Calculated properties

| compound | space group | functional | result |
|---|---|---|---|
| BaY4Si5O17 | P21/m, no. 11 | r²SCAN | stiffness coefficient c11 190 GPa; stiffness coefficient c12 85.6 GPa; stiffness coefficient c13 90.0 GPa; stiffness coefficient c22 156 GPa; stiffness coefficient c23 71.1 GPa; stiffness coefficient c33 246 GPa |
| BaCrSe2F | P21/m, no. 11 | r²SCAN | stiffness coefficient c44 41.5 GPa; stiffness coefficient c55 23.2 GPa; stiffness coefficient c66 28.2 GPa; stiffness coefficient c15 4.2 GPa; stiffness coefficient c25 2.6 GPa; stiffness coefficient c35 5.7 GPa |